Calculated properties

compound, functional, remark, result
TiN(001) deposited on NaTaO₃(120), r²SCAN+rVV10, this method failed a lab check: a work of adhesion's change between two substrates, separation work 0.67 J/m^2; Wad (capped at 2γ_metal) 0.67 J/m^2; wetting angle 129 deg
TiN(001) deposited on 4H-type SiC(112̄0), r²SCAN+rVV10 with HSE06 band edges, -, n-type SBH 1.58 eV
P4/mbm Hf3Ge2(100) on P42/mnm SnO2(100), r²SCAN+rVV10, -, shortest distance across the interface 1.92 Å; interface dipole (ID) -2.52 eV
"crystalline Pt in contact with amorphous Al₂O₃, interfacial oxygen 2 nm⁻²", r²SCAN with HSE06 band edges, a learned potential made the glass; doubtful, p-type SBH 2.498 eV
tetragonal Sm₂O₂Te(102)/cubic SrTiO₃(100) interface, r²SCAN+rVV10, -, ideal work of separation (W_sep) 1.77 J/m^2; shortest distance across the interface 1.88 Å; interface dipole (ID) -0.65 eV
Mo3Mn on amorphous Al2O3, r2SCAN, a learned potential made the glass, Φm of the separated electrode 3.993 eV; unrelaxed work of separation 2.303 J/m^2
trigonal Mg₃Nb₆O₁₁(011̄2)/cubic CsAu(110) interface, r²SCAN+rVV10, -, ideal work of separation (W_sep) 1.02 J/m^2; shortest distance across the interface 2.74 Å; interface dipole (ID) 0.95 eV
cubic Si(100)/orthorhombic ZnGeN₂(010) interface, r²SCAN+rVV10, -, ideal work of separation (W_sep) 2.88 J/m^2; shortest distance across the interface 1.78 Å; interface dipole (ID) 0.63 eV
"Zn₀.₁₂₅Cd₀.₈₇₅Te/MgTe, (001) orientation, at the in-plane lattice constant of CdTe", HSE06 with spin–orbit coupling, -, conduction-band edge of MgTe above that of Zn₀.₁₂₅Cd₀.₈₇₅Te 0.955 eV; valence-band edge of Zn₀.₁₂₅Cd₀.₈₇₅Te above that of MgTe 0.710 eV; theoretical Eg(Zn₀.₁₂₅Cd₀.₈₇₅Te) 1.270 eV; theoretical Eg(MgTe) 2.935 eV
ZnS0.5Te0.5/MgS0.875Te0.125 on ZnSe(001), HSE06 with spin–orbit coupling, -, conduction-band edge of MgS₀.₈₇₅Te₀.₁₂₅ above that of ZnS₀.₅Te₀.₅ 0.104 eV; valence-band edge of ZnS₀.₅Te₀.₅ above that of MgS₀.₈₇₅Te₀.₁₂₅ 1.144 eV; theoretical Eg(ZnS₀.₅Te₀.₅) 2.149 eV; theoretical Eg(MgS₀.₈₇₅Te₀.₁₂₅) 3.397 eV
film of CaSi on ZnSe(110), r²SCAN with HSE06 band edges, this method failed a lab check: a barrier's change between two contacts on one III–V crystal; this method failed a lab check: a barrier's change between two nitrides or other such compounds on Si or Ge, n-type SBH 0.12 eV; p-type SBH 2.17 eV
Ru(0001) on AlF3(11−20) (rhombohedral trifluoride structure), r²SCAN+rVV10, this method failed a lab check: a work of adhesion's change between two substrates, separation work 0.44 J/m^2; Wad (capped at 2γ_metal) 0.44 J/m^2; wetting angle 150 deg